Calculated properties

With rev-vdW-DF2//r2SCAN+rVV10, we obtain for ClF$_3$ on 1 ML H-capped Si(111) (one H atop each top Si) (coverage 0.87 per nm², reacted: split into FCl (unbound) and 2 × F (on Si), 2 Cl-F bonds opened) (remark: not checked against measurements; other products may be lower) an adsorption energy with surface reaction, referenced to the gas-phase molecule (exothermic negative) of -5.79 eV. Calculations on the reaction [C4H9O3P]H* + Ru(EtCp)(dmpd) → [C4H9O3P]Ru(EtCp)* + Hdmpd (Ru(EtCp)(dmpd) = (2,4-dimethylpentadienyl)(ethylcyclopentadienyl)ruthenium) at a full inhibitor layer of butylphosphonic acid (bound by BuPO3H2 → PC4H10O3* + ½ H2; 5.6 per nm²) on bare TiN(100) surface (1.78 nm² surface unit cell, gas-phase pressure of 10 Pa) with transition-state theory on r2SCAN+rVV10 (remark: not checked against measurements; from a constrained structure, not a true saddle; its electronic state is in doubt; the final products' energy is unknown; with estimated vibrations) yield a log10 of net reaction events per site per second at 150 °C, disregarding competing reactions of -99.9, a log10 of net reaction events per site per second at 250 °C, disregarding competing reactions of -81.1 and a log10 of net reaction events per site per second at 350 °C, disregarding competing reactions of -68.3.